- Al4In2N5As (No. 1): PBEsol (remark: doubtful) mh* (harmonic average over directions) 0.730 m0
- Ta2NbSbO10 (No. 6): PBEsol low-frequency dielectric constant 13.0
- Ba2PdPH (P21/m), (010) surface, 8.8 Å film: HSE06 calculated Eg^dir 1.620 eV
- SrAu2SnSeS3 (No. 1): PET-MAD-S 1.6 (machine-learned potential) average volume per atom 26.7 Å³/atom
- PtAg3Zn4(110) slab (No. 123), 8.2 Å thick film: HSE06 E_vac − EF 4.49 eV
- Na2SrO2 (P-3m1): HSE06 calculated largest Eg near the Fermi energy 4.265 eV, calculated gap between the highest occupied and lowest unoccupied levels 4.265 eV
- Ti5Nb2(001) slab (No. 15), 5.4 Å thick film: HSE06 (remark: doubtful: the cells may differ in a second way, such as a distortion that only some of them made, so their differences needn't come from the stated change) E_vac − EF 3.52 eV
- Ni4Zn3Ge (I4/mmm), (100) surface, 9.6 Å film: HSE06 E_vac − EF 4.62 eV